Computed values

formula & space group & system & theory & remark & result \\
\hline
copper bismuth oxide (Bi$_2$CuO$_4$) & I4/mmm & (100) face, 5.9 Å thick layer & DFT (r2SCAN) & - & surface energy 0.84 J/m² \\
Ta3MoZn8 & P3m1 & neutral Zn vacancy (site 4 of 4), 36-atom cell & DFT (PBEsol) & - & DOS near E$_F$ (about ±0.4 eV) 0.496 states/eV per atom \\
In6AlP2As5 & Cm & - & HSE12 & - & computed maximum bandgap in the neighbourhood of the Fermi energy 1.111 eV; computed energy gap between occupied and unoccupied states 1.111 eV \\
Mo$_4$S$_2$Se$_3$Te$_3$ & P1 & Bi substituting for Te (site 2 of 3), 1 of 6 replaced & HSE06+D3(BJ) & doubtful: it includes the strain energy of another functional's geometry & substitution energy E$_{sub}$ 1.42 eV \\
Sc$_2$MoGa$_5$ & I4mm & (100) face, 6.1 Å thick layer & DFT (PBEsol) & - & computed E$_g$ 0.00 eV \\
In$_2$Al$_3$P$_3$As$_2$ & Cm & (010) face, 8.1 Å thick layer & r2SCAN+D3(BJ) & - & surface energy 0.93 J/m² \\
TiTa3Co8 & P-4m2 & Sc substituting for Ta (next to 12 Co and 4 Ta), 1 in 6 & PBEsol+DMFT & - & maximum long-time d-shell magnetic moment in the paramagnetic phase 0.288 μ_B; maximum short-time (τ = 0) d-shell moment 1.624 μ_B \\
silver dichromate (Ag$_2$Cr$_2$O$_7$) & C2/m & Co substituting for Ag, 1 of 6 replaced & DFT (r2SCAN) & - & net spin magnetisation per cell 4 μ_B; largest on-site spin moment 2.553 μ_B \\